Calculated properties

Calculations on a neutral silicon vacancy defect in hexagonal Ni5Si3 (space group P63/mcm) (32 atoms per supercell) with r²SCAN+rVV10 (remark: doubtful: the average over energy may be far from the value at the Fermi level itself, and can even change the other way) yield a density of states within about 0.4 eV of the Fermi level of 0.380 states/eV per atom.